substitutional Cu on Al sites at the Al$_{3}$Sc(111)/O-terminated α-quartz SiO$_{2}$(0001) coincidence interface, energetically preferred site, 0.87 nm² of interface per solute atom, 3:4 surface cells matched at 30°, mismatch strain of 1.7% and 1.7% taken up by SiO$_{2}$ / r2SCAN (remark: an idealized interface, with no sites tried inside the SiO2; the partner has distorted; a lower structure may exist) / minimum Cu-Al distance from the solute: 2.33 angstrom / net atomic charge of the Cu solute (Bader): -2.87 e / Voronoi cell volume of the Cu solute: 16.1 Å^3
Cu-for-Al substitution at the Σ3 (112)[1$\bar{1}$0] STGB of L1_2 Al$_{3}$Sc, lowest-energy site, one solute atom per 1.64 nm² / r2SCAN / minimum Cu-Al distance from the solute: 2.57 angstrom / minimum Cu-Sc distance from the solute: 2.79 angstrom / net atomic charge of the Cu solute (Bader): -1.18 e / Voronoi cell volume of the Cu solute: 15.4 Å^3
Cu substituting for Sc at the coincidence interface of Al3Sc(111) with two sheets of graphene, most stable site, one solute atom per 0.87 nm², matched at 3:16 surface cells, rotated by 30°, graphene strained by 1.8% and 1.8% / r2SCAN+rVV10 (remark: an idealized interface, with no sites tried inside the graphene) / minimum Cu-Al distance from the solute: 2.56 angstrom / net atomic charge of the Cu solute (Bader): -0.95 e / Voronoi cell volume of the Cu solute: 19.6 Å^3
Cu in place of Ru at the Σ = 9 (221) symmetric tilt grain boundary (tilt axis [1$\bar{1}$0]) in CsCl-type RuAl, lowest-energy site, one solute atom per 0.80 nm² / r2SCAN / minimum Cu-Al distance from the solute: 2.62 angstrom / minimum Cu-Ru distance from the solute: 2.75 angstrom / net atomic charge of the Cu solute (Bader): -0.50 e / Voronoi cell volume of the Cu solute: 14.2 Å^3
Σ5 (310)[001] symmetric tilt coincidence-site-lattice boundary in CsCl-type IrAl with Cu occupying the Al site, lowest-energy site, one solute atom per 0.85 nm² / r2SCAN / minimum Cu-Al distance from the solute: 2.36 angstrom / minimum Cu-Ir distance from the solute: 2.61 angstrom / net atomic charge of the Cu solute (Bader): -0.02 e / Voronoi cell volume of the Cu solute: 14.5 Å^3
Cu substituting for Ru at the coincidence interface of RuAl(110) with Ti-terminated TiN(111), most stable site, one solute atom per 1.64 nm², matched at 13:21 surface cells, rotated by 11.3°, TiN strained by 1.7% and -1.2% / r2SCAN (remark: an idealized interface, with no sites tried inside the TiN) / minimum Cu-Al distance from the solute: 2.56 angstrom / minimum Cu-Ru distance from the solute: 2.83 angstrom / net atomic charge of the Cu solute (Bader): -0.74 e / Voronoi cell volume of the Cu solute: 13.7 Å^3